Simulation summary

When a (10-10)-oriented hexagonal AlInO3 surface (space group No. 194) (5.6 Å film) is calculated with PBE, the EA is 4.6 eV.
We ran HSE06@PBE on the (100) surface of GeSi2 (space group C2/m) (11.8 Å film, hydrogen-capped) and found that its EA is 3.3 eV.
We ran revPBE on an isolated sheet of monoclinic NbSeSBr2 (space group No. 12) (2 layers) and found that its EA is 4.2 eV.
We ran PBE+D4 on a (11-20)-oriented trigonal InAlN2 surface (space group No. 156) (6.6 Å film) and found that its EA is 4.2 eV.
We ran PBEsol on a (100)-oriented tetragonal LaTaO4 surface (space group No. 119) (4.0 Å film) and found that its EA is 2.5 eV.
Measurements on ZnSe (F-43m) find an electron affinity of 4.09 eV (300 K). When an isolated sheet of tetragonal ZnSe (space group No. 129) (2 layers) is calculated with PBE+D3(BJ), the EA is 3.8 eV.
When the (010) surface of InGaAlP3 (space group Cm) (7.9 Å film) is calculated with WC, the EA is 4.1 eV.
We ran LDA on the (001) surface of SiGe (space group Pmma) (16.6 Å film, hydrogen-capped) and found that its EA is 4.0 eV.